pristine W(110), ordered monolayer of the sulfonic acid C18H38O3S (R-SO3H → RSO3* + ½ H2, R = octadecyl), molecular coverage 4.04 nm⁻², 2 per periodic cell / BEEF-vdW on rev-vdW-DF2 geometries (remark: this kind of calculation missed its lab check; such changes were mostly too negative; its size may be too small, as electrons may leak into the layer) / ΔΦ -3.19 eV
amorphous In-Ga-Zn oxide (In:Ga:Zn = 2:3:1), O atom (bonded to 1 In and 1 Ga; 2.59 Å from the defect) at an O vacancy with one H 2.5 Å away (charge -1; as H on metal; the missing O was bonded to 2 Ga and 1 Zn; the metals nearest to the vacant site are Ga at 1.4 Å, Zn at 1.6 Å, Ga at 2.9 Å, Ga at 3.4 Å and Zn at 3.4 Å) / DFT-r2SCAN (remark: such values missed their lab check; a learned potential made the glass; metals trap two of the electrons, and in HSE06 such forms are almost never as stable as charge +1) / NQCC C_Q for ¹⁷O -6.41 MHz / ηQ 0.73
reaction Al(CH3CH(CH2)CH3)(dmap)* → Al(dmap)* + CH3CH(CH2)CH3* on Al/Cu-terminated η2-CuAl(001) (axes b < c < a), dmap: 1-dimethylamino-2-propoxide / RPBE//rev-vdW-DF2 (remark: this method puts whole depositions too far uphill) / energy change of the surface reaction, each species adsorbed on its own -0.21 eV
β-Si3N4 (0001) surface with NH2 and NH densities of 6.0 and 6.0 nm⁻², respectively, reaction N-H* + Cu(acac)2 → N-Cu(acac)* + Hacac (first ligand exchange), A = 1.50 nm² per surface cell / r²SCAN+rVV10 (remark: this method missed its lab check on barriers; a higher saddle may lie on the way; the saddle covers only a later part of the step) / activation barrier from the adsorbed state 0.95 eV / transition-state energy relative to the separated reactants -0.13 eV / overall energy barrier including desorption (largest rise from any state to a later one) 1.60 eV
MoS2 (2H polytype, P63/mmc) containing 7.7×10²⁰ Ta atoms per cm³ on 4.17% of its Mo lattice sites, ordered uncharged dopants in a bulk layered crystal, r2SCAN+rVV10-optimized lattice of the undoped material, spin-orbit effects ignored / TASK on r²SCAN+rVV10 geometries (remark: not checked against measurements) / energy of the conduction valley at K relative to the valley between Γ and K (undoped host) -0.072 eV / change on doping in the energy of the conduction valley at K relative to the valley between Γ and K 0.033 eV
reaction TiBr4* → TiBr3* + Br* on Al-terminated γ-TiAl(110) precovered with 8.8 CH3 per nm², in-plane cell area 1.37 nm² / rev-vdW-DF2 (remark: this method missed its lab check on clean surfaces' barriers; the surface itself rearranges; counts from the reactant's rearranged layer; the top may be too high, as its layer is in a higher form than the reactant's; the search may have missed a lower arrangement of the layer; may include a further rebuilding of the surface; the layer is metastable; only an estimate, as no saddle converged) / saddle-point energy with respect to the gaseous reactant 0.34 eV
gaseous NbBr4, name: niobium tetrabromide / binary-encounter-Bethe (BEB) theory on G0W0 levels//ωB97X-D3(BJ) (remark: not checked against measurements) / total electron-impact ionization cross section at 8 eV 0.0157 Å² / total electron-impact ionization cross section at 10 eV 0.217 Å² / total electron-impact ionization cross section at 12 eV 0.993 Å² / total electron-impact ionization cross section at 15 eV 4.93 Å² / total electron-impact ionization cross section at 20 eV 10.6 Å² / total electron-impact ionization cross section at 30 eV 17.2 Å²
pristine Cu(111), surface Cu atom (bonded to H and 9 Cu; level with the adsorbate-free surface's top heavy atom; one of 2 alike) beside the adsorbed product of the step AlHMe2 → AlMe2* + H*, adsorbed at a surface density of 1.14 × 10¹⁴ per cm² / r²SCAN on r²SCAN+rVV10 geometries (remark: the product may have lower forms) / Bader charge on Cu in the ground state 0.07 e / Bader charge on core-ionised Cu, counting the hole's positive charge 0.56 e / range of initial-state Cu 2p3/2 core-level shifts among like atoms (max − min) 0.07 eV
the reaction Al(N(CH3)2)(EtCp)* → Al(EtCp)* + N(CH3)2* on Al/Co-terminated CoAl(110) / harmonic transition-state theory on r²SCAN+rVV10//rev-vdW-DF2 (remark: the same calculation in rev-vdW-DF2 missed its lab check on barriers; an adsorbate's ring lies on the surface, and has nearly left its metal; the slab's lower magnetic state isn't used) / log10 of the forward rate constant in s⁻¹ at 200 °C 1.5 / log10 of the forward rate constant in s⁻¹ at 300 °C 3.6 / log10 of the forward rate constant in s⁻¹ at 400 °C 5.0
reaction Sc(Me-amd)Cp2* → Sc(CH3NC(CH3)NCH2)Cp2* + H* on Al/Sc-terminated Al3Sc(111) precovered with 2.0 Me-amd per nm², 2.03 nm² cell, Me-amd: N,N'-dimethylacetamidinate / r²SCAN+rVV10//rev-vdW-DF2 (remark: the same calculation in rev-vdW-DF2 missed its lab check on clean surfaces' barriers; it binds differently on the clean surface) / ΔΔE_TS (covered − clean, each vs. gas phase) 0.51 eV
aqueous conversion of [Ti(NO3)(H2O)5]²⁺ (pentagonal bipyramidal, doublet, ligand bound by 2 O) to [Ti(NO3)(H2O)6]²⁺ (square antiprismatic, doublet, ligand bound by 2 O), balanced by liquid water; ligand, in any protonation state: nitrate / r²SCAN-D4/SMD//B3LYP-D4 with no outer waters (remark: not checked against measurements) / change in standard Gibbs free energy at 25 °C 21.2 kJ/mol
bare TiN(100), N atom (in C6H18N3Zr; bonded to 2 C and Zr, and to Ti of the surface; one of 2 alike) of the adsorbed product of the step Zr(NMe2)4 → Zr(NMe2)3* + NMe2*, coverage 0.86 per nm² / PBEsol ΔSCF on r²SCAN+rVV10 geometries (remark: its lab check passed, but had no case like this; the program warned about the relaxation's electronic state; the product may have lower forms; the hole is probably overscreened in this small cell) / N 1s binding energy (referenced to the Fermi level, calibrated to one measured line) 399.17 eV / N 1s binding energy shift relative to the substrate peak 1.74 eV
interstitial H near the interface of pseudomorphic Si on Si0.75Ge0.25(001), 2.7 Å inside the Si0.75Ge0.25 from interface no. 1, bonded to 2 Si for the +1 charge state, to 1 Si for the -1 charge state / DFT-HSE06 (remark: one site in one model) / net spin moment of the cell at charge 0 1 μ_B / closest-neighbor bond length of the H atom, to Si, charge state 0 1.631 Å / IAO atomic charge of H for the defect in charge state 0 -0.11 e / largest Hirshfeld atomic magnetic moment, on Si, in charge state 0 0.19 μ_B
interstitial Ru in amorphous TiSi2O6, charge state q = +3, electron chemical potential at midgap, average over the cells' most stable sites / HSE06 on r²SCAN geometries (remark: not checked against measurements; a learned potential made the glass) / solution energy (atomic Ru reference) -2.75 eV
Ir(111), with a quarter layer of O in fcc hollows (2×2), Sn atom (in ClSn; bonded to Cl, and to 3 Ir of the surface) of reacted SnCl4 (split into ClSn (on Ir) and 3 × Cl (on Ir)), coverage 0.98 per nm² / r²SCAN ΔSCF on r²SCAN+rVV10 geometries (remark: not checked against measurements; other products may be lower) / work-function-corrected Sn 3d5/2 binding energy shift vs. Sn with 4 bonded Cl neighbours in SnCl4 vapour (Φ of the adsorbate-free surface added) -3.63 eV / initial-state Sn 3d5/2 binding energy shift (vs. Sn bound to 4 Cl in gaseous SnCl4, work function of the adsorbate-free surface added) -0.45 eV / final-state (FS) term of the Sn 3d5/2 CLS (ref. Sn bound to 4 Cl in SnCl4 gas, adsorbate-free surface WF added) -3.18 eV
decomposition of adsorbed MoF6 to adsorbed MoF5 and adsorbed F on silicon-terminated tetragonal MoSi2(112) with 14.5 preadsorbed fluorine atoms per square nanometer, in-plane cell area 1.24 nm² / r²SCAN+rVV10//rev-vdW-DF2 (remark: the same calculation in rev-vdW-DF2 missed its lab check on clean surfaces' barriers; the surface itself rearranges; the layer rearranges into a lower form than its reference; it may split as it lands; the layer has a lower arrangement that the search missed; counts from the reactant's rearranged layer; the top may be too high, as its layer is in a higher form than the reactant's; may include a further rebuilding of the surface; no saddle was found on the path; the top lies below the separated reactants or products) / peak energy of the proposed reaction pathway with respect to the adsorbed reactant -0.33 eV